Calculated properties

[r²SCAN] TiRhPd (P63/mmc): main component V_zz of the EFG tensor at Pd = -2.67 ×10²¹ V/m², quadrupole asymmetry parameter for palladium = 0.00, magnitude of C_Q(Pd) = 42.7 MHz, highest pure quadrupole resonance frequency of palladium = 12.8 MHz
[r2SCAN+U] monoclinic CeCl3Gd (No. 12): main component V_zz of the EFG tensor at Gd = -3.75 ×10²¹ V/m², quadrupole asymmetry parameter for gadolinium = 0.30, magnitude of C_Q(Gd) = 115 MHz, highest pure quadrupole resonance frequency of gadolinium = 58.5 MHz